According to r²SCAN, NbFe$_2$Mn$_6$N$_9$ [No. 12] has a K$_0$ of 192 GPa.

According to r²SCAN, InGaO2 [R-3m] has a K$_0$ of 156 GPa.

According to r²SCAN, W$_4$Gd$_2$O$_{15}$ [No. 14] has a K$_0$ of 48 GPa.

According to r²SCAN, Mo$_6$NaSb$_2$ [No. 139] has a K$_0$ of 115 GPa.

At the GGA-PBEsol level, SnAl$_2$Se$_2$S$_2$ [No. 15] shows a K$_0$ of 26 GPa.

According to r²SCAN, HfAc$_2$S$_5$ [No. 62] has a K$_0$ of 83 GPa.

At the r²SCAN level, anti-K2NiF4-type Sr$_4$Sb$_2$O shows a K$_0$ of 45 GPa.

At the r²SCAN level, K$_5$TlC$_3$N$_6$ [No. 1] shows a K$_0$ of 32 GPa.